Ag2ZnSnS4(110) [I-42m]/ZnS(10-10) [P63mc] [4H polytype] junction by r²SCAN+rVV10 -> work of interfacial separation 0.544 J/m2, minimum interfacial distance 2.10 Å, interfacial dipole shift 0.498 eV
AuZn(111) [Pm-3m]/LiGa(111) [Fd-3m] junction by r²SCAN+rVV10 -> work of interfacial separation 2.36 J/m2, minimum interfacial distance 2.53 Å, contact potential difference Φ(AuZn) − Φ(LiGa) 1.50 eV
Ca(111) on LaScO3(100) (orthorhombic perovskite structure) by r²SCAN+rVV10 (remark: this method failed a lab check: a work of adhesion's change between two substrates) -> work of separation (WoS) 1.25 J/m2, Wad (capped at 2γ_metal) 1.12 J/m2, wetting angle 0 deg
TiAlN2(001) [P4/mmm] [rock salt (100)]/TiN(100) [Fm-3m] junction by r²SCAN+rVV10 -> work of interfacial separation 4.04 J/m2, minimum interfacial distance 2.04 Å, contact potential difference Φ(TiAlN2) − Φ(TiN) -1.08 eV
Al2O3(0001) [R-3c]/Ge(111) [Fd-3m] junction by r²SCAN+rVV10 -> work of interfacial separation 0.851 J/m2, minimum interfacial distance 1.86 Å, interfacial dipole shift -1.30 eV
tetragonal zirconia-type HfO2(001) with a CuPd(110) overlayer by r²SCAN+rVV10 (remark: this method failed a lab check: a work of adhesion's change between two substrates) -> work of separation (WoS) 1.26 J/m2, Wad (capped at 2γ_metal) 1.26 J/m2, wetting angle 111 deg
Re(0001) on Zr-ended Zr2SnC(0001) (211 MAX structure) by r²SCAN+rVV10 -> work of separation (WoS) 4.65 J/m2, Wad (capped at 2γ_metal) 4.65 J/m2, wetting angle 63.2 deg, equilibrium interfacial distance d0 2.48 Å
NaCl(110) with a Mo(110) overlayer by r²SCAN+rVV10 (remark: this method failed a lab check: a work of adhesion's change between two substrates) -> work of separation (WoS) 0.650 J/m2, Wad (capped at 2γ_metal) 0.646 J/m2, wetting angle 144 deg
P6322 Ni3N(0001) on Fm-3m CaO(100) by r²SCAN+rVV10 (remark: this method failed a lab check: work of separation) -> work of interfacial separation 1.29 J/m2
ZrIr3(100) [Pm-3m]/HfN(100) [Fm-3m] junction by r²SCAN+rVV10 -> work of interfacial separation 4.28 J/m2, minimum interfacial distance 2.23 Å, contact potential difference Φ(ZrIr3) − Φ(HfN) 2.98 eV
ScAl3(100) [Pm-3m]/TiAlN2(001) [P4/mmm] [rock salt (100)] junction by r²SCAN+rVV10 -> work of interfacial separation 2.95 J/m2, minimum interfacial distance 2.31 Å, contact potential difference Φ(ScAl3) − Φ(TiAlN2) 2.15 eV
ZnTe(111)B [F-43m]/Sb2Te3(0001) [R-3m] junction by r²SCAN+rVV10 -> work of interfacial separation 0.374 J/m2, minimum interfacial distance 2.70 Å, interfacial dipole shift 1.36 eV